{"formula": "cubic Ho-Ga compound HoGa3", "sg": "Pm-3m, cubic", "xc": "r²SCAN", "⟨q_Bader⟩(Ho) [e]": 1.36, "⟨q_Bader⟩(Ga) [e]": -0.45}